* tetragonal CaPb in No. 123: GGA-PBEsol cell volume per atom 28.7 Å³ per atom
* hexagonal ScCu2Al3 in No. 191: GGA-PBEsol cell volume per atom 15.5 Å³ per atom